When w-AlN:Sc with Sc at 41.7% of cation sites, located in every other (0001) cation plane (σ = 0, Al28Sc20N48 supercell) is calculated with DFT-PBEsol (remark: the same calculation in r2SCAN+rVV10 missed its lab check), the optical permittivity perpendicular to c is 5.70 and the optical permittivity along c is 5.78.